First-principles data

When HfSnO4 in Cmmm is calculated with r2SCAN meta-GGA, the volume is 12.3 Å³ per atom.

We ran MACE-MPA-0 (machine-learned potential) on La4Te3SO4 in No. 8 and found that its energy of formation is -2.56 eV per atom.

When a neutral interstitial hydrogen atom (H(i)) in ordered Ge0.75Si0.25O2 in No. 12 (36 atoms per supercell, pure elements as reference) is calculated with r2SCAN meta-GGA, the defect formation energy is 2.93 eV.

We ran DFT (PBEsol) on Ti2CuAl in No. 47 and found that its density of states within about 0.4 eV of the Fermi level is 0.948 states/eV per atom.